Computed values

HgZnSiSe2S2 (space group P-4, no. 81), biaxial ε∥ = -1.5%, (110) plane | optB86b-vdW | effective mass of electrons: 0.18 m_e
ScIn2GaO6 (space group R3, no. 146), +2% strain along [1-100], no Poisson relaxation | GGA-PBE | effective mass of electrons: 0.28 m_e
HT-clinoenstatite MgSiO3, biaxial ε∥ = -0.5%, (010) plane | GGA-PBE | effective mass of electrons: 0.41 m_e
Y2Si2O7 (space group P21/m), +2% uniaxial strain along [100] | GGA-PBE | effective mass of electrons: 0.49 m_e
NaCdBO3 (space group C2/c, no. 15), keeping the NaMgBO3 lattice | LAK | effective mass of electrons: 0.46 m_e
YSc2In3N6 (space group P3m1, no. 156), biaxial ε∥ = +2%, (0001) plane | GGA-PBEsol (remark: doubtful) | effective mass of electrons: 0.53 m_e
InGaO3 (space group R32, no. 155) | GGA-PBE | effective mass of electrons: 0.16 m_e
CdZnTe2 (space group P3m1, no. 156) | PBEsol+D3 | effective mass of electrons: 0.09 m_e
WMoSe4 (space group P-6m2, no. 187) | r2SCAN meta-GGA | effective mass of electrons: 0.49 m_e
Ge4N4OS (space group Cm, no. 8), -2% uniaxial strain parallel to [010] | PBE+D3 | effective mass of electrons: 0.30 m_e
ScInN2 (space group R3m, no. 160) | r2SCAN meta-GGA | effective mass of electrons: 0.22 m_e
PbSrTi2O6 (space group P4/mmm, no. 123) | r2SCAN meta-GGA (remark: doubtful) | effective mass of electrons: 0.67 m_e
Sc2InBiO6 (space group Cm) | SCAN | effective mass of electrons: 1.42 m_e
ScIn2YN4 (space group P3m1, no. 156) | GGA-PBEsol | effective mass of electrons: 0.15 m_e
Y3GaO6 (space group Cmc2_1, no. 36) | GGA-PBEsol | effective mass of electrons: 0.46 m_e
Sr2CaTi3O9 (space group P4/mmm, no. 123), at p = 3 GPa | LAK | effective mass of electrons: 0.61 m_e
YLuSi2O7 (space group C2), on the lattice of LuInSi2O7 | GGA-PBE | effective mass of electrons: 0.49 m_e
Cd5SSe4 (space group R3m, no. 160) | GGA-PBEsol | effective mass of electrons: 0.06 m_e
Mg2Pb2SeTe3 (space group Fmm2) | r2SCAN meta-GGA | effective mass of electrons: 0.42 m_e
ZrSn2GeSi2N8 (space group Pm, no. 6), -4.5% uniaxial strain parallel to [001] | DFT-LDA | effective mass of electrons: 0.30 m_e
baddeleyite-type HfO2 | GLLB-SC | effective mass of electrons: 1.42 m_e
Ba3SrTe4 (space group Pm-3m, no. 221), +1% uniaxial strain parallel to [110] | GGA-PBEsol | effective mass of electrons: 0.35 m_e
Pb2HfSnO6 (space group P4/mmm, no. 123) | GGA-PBE | effective mass of electrons: 0.27 m_e
double perovskite Ba2ZnWO6 | GGA-PBEsol | effective mass of electrons: 1.44 m_e
Zn2SnGeO6 (space group R3, no. 146), +1.5% uniaxial strain parallel to [0001] | PBEsol+D3(BJ) | effective mass of electrons: 0.20 m_e
CdSn3O4 (space group P3m1, no. 156) | GGA-PBEsol | effective mass of electrons: 0.41 m_e
Ba2ZnTeO6 (space group Fm-3m, no. 225), biaxial ε∥ = -1%, (001) plane | BLYP | effective mass of electrons: 0.20 m_e
Y2ScGaN4 (space group R3m, no. 160) | DFT-LDA | effective mass of electrons: 0.29 m_e
GaAlP2 (space group R3m), +1% biaxial strain in the (11-20) plane | PBE+D3(BJ) (remark: doubtful) | effective mass of electrons: 0.40 m_e
GeSi5N8 (space group Pm, no. 6), biaxial ε∥ = +1.6%, (010) plane | GFN1-xTB (tight binding) | effective mass of electrons: 0.90 m_e
Pb2ZrSnO6 (space group Cm) | vdW-DF2 | effective mass of electrons: 0.45 m_e
Ge8SSe7 (space group Pm) | LAK | effective mass of electrons: 0.25 m_e